Calculations on tetragonal BaPbZr2O6 (space group P4/mmm, no. 123) with PBEsol yield a calculated smallest direct gap of 3.436 eV.

Calculations on tetragonal AuCuBr2 (space group P-4m2, no. 115) (on the lattice of AgCuBr2) with RPBE+D3 yield a calculated smallest direct gap of 0.242 eV.

With r2SCAN, we obtain for a freestanding sheet of GeSe (germanium(II) selenide) (-3% biaxial strain in its plane) a calculated smallest direct gap of 1.097 eV.

Calculations on tetragonal La8O8STe3 (space group P4/mmm, no. 123) with PBEsol yield a calculated smallest direct gap of 1.985 eV.